A neutral Te vacancy (site 4 of 4) in Mo3WTe8 [P-6m2] (supercell of 36 atoms) was studied in rVV10, where its net μ_spin per cell equals 2 Bohr magnetons and its largest local spin magnetic moment μ_spin equals 0.539 Bohr magnetons. A neutral Cl vacancy in monoclinic KO3Cl (supercell of 40 atoms) was studied in PBEsol, where its net μ_spin per cell equals 1 Bohr magnetons and its largest local spin magnetic moment μ_spin equals 0.274 Bohr magnetons. A neutral native F interstitial in zinc hexafluorozirconate [Fm-3m] (supercell of 32 atoms) was studied in LDA, where its net μ_spin per cell equals 1 Bohr magnetons and its largest local spin magnetic moment μ_spin equals 0.473 Bohr magnetons. Within PBEsol, substitutional Fe on the Co site (site 2 of 2) in C14 Co2Ta (dopant: Fe, 4.17%) (remark: doubtful) is found to have a net μ_spin per cell of 4.378 Bohr magnetons. Within r2SCAN, substitutional Mo on the Ta site in TaLi2SbO6 [R3] (site fraction 1/4) is found to have a net μ_spin per cell of 0.998 Bohr magnetons and a largest local spin magnetic moment μ_spin of 0.796 Bohr magnetons. A neutral Ga vacancy (site 2 of 3) in Ga3In3As5Sb [P3m1] (supercell of 36 atoms) was studied in PBEsol (remark: doubtful: the moment doesn't fit the electron count, so bands are partly filled on this k-mesh), where its net μ_spin per cell equals 0.704 Bohr magnetons and its largest local spin magnetic moment μ_spin equals 0.043 Bohr magnetons. Substitutional N on the S site (site 4 of 4) in 8H-zinc sulfide (dopant: N, 12.5%) was studied in PBEsol, where its net μ_spin per cell equals 0.937 Bohr magnetons and its largest local spin magnetic moment μ_spin equals 0.496 Bohr magnetons. A neutral Cl vacancy (site 1 of 2) in a sheet of Zr4N4Cl3Br (supercell of 36 atoms) was studied in PBEsol (remark: doubtful: the moment doesn't fit the electron count, so bands are partly filled on this k-mesh), where its net μ_spin per cell equals 0.778 Bohr magnetons and its largest local spin magnetic moment μ_spin equals 0.048 Bohr magnetons. Substitutional I on the Te site (site 1 of 2) in Mo3WSe6Te2 [P3m1] (site fraction 1/6) was studied in PBEsol (remark: doubtful), where its net μ_spin per cell equals 0.032 Bohr magnetons and its largest local spin magnetic moment μ_spin equals 0.006 Bohr magnetons. Substitutional C on the N site (site 3 of 4) in AlScY6N8 [C2/m] (dopant: C, 6.25%) was studied in PBEsol, where its net μ_spin per cell equals 1.041 Bohr magnetons and its largest local spin magnetic moment μ_spin equals 0.259 Bohr magnetons. Within rev-vdW-DF2, neutral antisite Mo on the Se sublattice (site 2 of 2) in Mo2SSe2Te [P3m1] (supercell of 24 atoms) is found to have a net μ_spin per cell of 2 Bohr magnetons and a largest local spin magnetic moment μ_spin of 1.495 Bohr magnetons. Within r2SCAN+D3(BJ), neutral antisite Se on the Mo sublattice (site 4 of 4) in Mo4SSe7 [P3m1] (supercell of 36 atoms) (remark: doubtful) is found to have a net μ_spin per cell of 0.374 Bohr magnetons and a largest local spin magnetic moment μ_spin of 0.157 Bohr magnetons. Within PBE+D3(BJ), Fe substituting for Mo in WMoS4 [P-6m2] (1 in 4) is found to have a net μ_spin per cell of 2.003 Bohr magnetons and a largest local spin magnetic moment μ_spin of 1.763 Bohr magnetons. Within PBE+D3(BJ), a neutral W vacancy (site 1 of 2) in MoW3Se8 [P-6m2] (supercell of 36 atoms) (remark: doubtful) is found to have a net μ_spin per cell of 0.440 Bohr magnetons and a largest local spin magnetic moment μ_spin of 0.041 Bohr magnetons. Substitutional Sb on the Si site in Ge3Si3N8 [P-6] (site fraction 1/6) was studied in PBEsol (remark: doubtful), where its net μ_spin per cell equals 0.500 Bohr magnetons and its largest local spin magnetic moment μ_spin equals 0.081 Bohr magnetons. Within PBEsol, Al substituting for Ge in Ca4GeN4 [P21/c] (1 in 4) is found to have a net μ_spin per cell of 0.975 Bohr magnetons and a largest local spin magnetic moment μ_spin of 0.146 Bohr magnetons.